First-principles data

Formula; Symmetry; Functional; Result
LiYbSb; F-43m; r²SCAN; ΔHf -0.93 eV atom⁻¹
Pb2FeOsO6; I4/m; r2SCAN+U; "maximum local moment m_max 3.95 μ_B; magnetic polarization J 0.00 T; energy gain of the FM state over the most stable alternative spin configuration -125 meV per magnetic atom"
Sr2CuFeO3S; P4/nmm; r²SCAN; ΔHf -2.11 eV atom⁻¹
Ra2TiO4; C2/m; r²SCAN; theoretical band gap 4.13 eV